Computed values

| crystal | case | method | remark | transition-state energy relative to the gas-phase reactant [eV] |
|---|---|---|---|---|
| Al(CH3)3* dissociation into Al(CH3)2* and CH3* on Mo(321) with 3.6 preadsorbed N(CH3)2 per nm² | A = 1.11 nm² | optB88-vdW//rev-vdW-DF2 | the same calculation in rev-vdW-DF2 missed its lab check on clean surfaces' barriers; the layer rearranges into a higher form than its reference, and a lower one may exist | -0.48 |